Computed values

Task: estimate the r2SCAN+rVV10 result for a (001)-oriented SrTiO3/SrZrO3 perovskite superlattice (2/2 cation-layer stacking, stress-free) (remark: not checked against measurements).
Answer: relative energy ΔE referenced to 0.5 perovskite SrTiO3 and 0.5 perovskite SrZrO3 65.9 meV per formula unit